Formula  Space group  System  Functional  Remark  Result
Li2Rh3B2  Pbam  r2SCAN structure, axes c < a < b  DFT (PBEsol)  -  ρ₀λ product along a (constant mean free path approximation) 23.5 ×10⁻¹⁶ Ω m²; ρλ along the b axis at constant λ 27.0 ×10⁻¹⁶ Ω m²; (ρ₀λ)_c, constant mean free path 18.2 ×10⁻¹⁶ Ω m²; constant-mean-free-path ρλ (harmonic mean over the three principal axes) 22.3 ×10⁻¹⁶ Ω m²
Si3 Ti5  #193  -  RPBE  not checked against measurements  ρ₀λ product along a (constant mean free path approximation) 27.1 ×10⁻¹⁶ Ω m²; (ρ₀λ)_c, constant mean free path 16.6 ×10⁻¹⁶ Ω m²; directionally averaged resistivity–mean free path product, constant-λ approximation 22.4 ×10⁻¹⁶ Ω m²
L12 TaRh3  Pm-3m  -  HSE06 hybrid DFT  not checked against measurements  ρ₀λ product (constant mean free path approximation) 11.4 ×10⁻¹⁶ Ω m²
Rh5 Y1  #191  -  TASK  not checked against measurements; the lattice has imaginary phonons at 295 K in one or more functionals  ρ₀λ product along a (constant mean free path approximation) 8.78 ×10⁻¹⁶ Ω m²; (ρ₀λ)_c, constant mean free path 5.54 ×10⁻¹⁶ Ω m²; directionally averaged resistivity–mean free path product, constant-λ approximation 7.35 ×10⁻¹⁶ Ω m²
Al3 Pd5  #55  r2SCAN structure, axes c < a < b  r²SCAN + SOC  -  ρ₀λ product along a (constant mean free path approximation) 20.7 ×10⁻¹⁶ Ω m²; ρλ along the b axis at constant λ 18.1 ×10⁻¹⁶ Ω m²; (ρ₀λ)_c, constant mean free path 15.2 ×10⁻¹⁶ Ω m²; constant-mean-free-path ρλ (harmonic mean over the three principal axes) 17.7 ×10⁻¹⁶ Ω m²
Ta1 Zn2  #194  r2SCAN structure  DFT (PBEsol)  -  ρ₀λ product along a (constant mean free path approximation) 34.1 ×10⁻¹⁶ Ω m²; (ρ₀λ)_c, constant mean free path 21.7 ×10⁻¹⁶ Ω m²; constant-mean-free-path ρλ (harmonic mean over the three principal axes) 28.7 ×10⁻¹⁶ Ω m²
As2 Cu4 Sr1  #166  r2SCAN structure  LAK  -  ρ₀λ product along a (constant mean free path approximation) 31.5 ×10⁻¹⁶ Ω m²; (ρ₀λ)_c, constant mean free path 40.8 ×10⁻¹⁶ Ω m²; constant-mean-free-path ρλ (harmonic mean over the three principal axes) 34.1 ×10⁻¹⁶ Ω m²
Pt1 Si1 Sr1  #198  r2SCAN structure  LAK  -  ρ₀λ product (constant mean free path approximation) 40.7 ×10⁻¹⁶ Ω m²